Simulation summary

crystal; system; theory; net spin moment of the cell [μB]; largest spin moment on one atom [μB]
Heusler TiRu2Al; substitutional manganese on the titanium site (Mn_Ti), 1 in 8; GGA-PBEsol; 2.038; 2.417